First-principles data

HfPd₄Sn₃ in R3̄m by r2SCAN → ΔH_f -0.49 eV/atom
AlPd₃ in Pm3̄m by r2SCAN (remark: doubtful: it includes the strain energy of another functional's geometry) → ΔH_f -0.61 eV/atom
Cd2PbS3 in I4/mmm by PBEsol → ΔH_f -0.50 eV/atom
Sc₂SSe₂ in R3m by rev-vdW-DF2 → ΔH_f -1.80 eV/atom
BaAg₂O₂ in I4₁/amd by PBEsol → ΔH_f -1.15 eV/atom
Ca4NiSe6 in R-3c by LDA (remark: doubtful: it includes the strain energy of another functional's geometry) → ΔH_f -1.43 eV/atom
KNaMgCdBi2 in Pmm2 by r²SCAN+SOC (remark: doubtful: it includes the strain energy of another functional's geometry) → ΔH_f -0.46 eV/atom
HgIn₂PbI₃Cl in P1, P1 order with 40% unlike pairs by WC (remark: doubtful: it includes the strain energy of another functional's geometry) → ΔH_f -0.66 eV/atom
MgCePt2P2 in P-3m1 by r2SCAN → ΔH_f -1.11 eV/atom
Ti₂Fe₃Al in P4/mmm by PBEsol → ΔH_f -0.45 eV/atom
Y₅N in R3̄m by HSE06 → ΔH_f -0.55 eV/atom
Ga₃B₃As₄Sb₂ in P3m1 by r2SCAN → ΔH_f -0.02 eV/atom